Compound & Method & Remark & Forward barrier Ea,fwd, referenced to the adsorbed reactant [eV] \\
\hline
surface reaction Ru(CH₂CHCHCH₂)_ads → Ru(CH₂CHCHCH)_ads + H_ads on single-crystal Ru(10-15) & r2SCAN+rVV10//rev-vdW-DF2 & the same calculation in rev-vdW-DF2 missed its lab check & 0.58 \\
AlBrI* → AlBr* + I* on Al/Sc-terminated Al₃Sc(111) & optB88-vdW//rev-vdW-DF2 & the same calculation in rev-vdW-DF2 missed its lab check & 0.07 \\